First-principles data

Bi2ZnCrO6 (Cm, no. 8) / r2SCAN+U / bulk elastic modulus: 93 GPa
(ClO2)RuF6 (P2/c) / r2SCAN+rVV10 / bulk elastic modulus: 19 GPa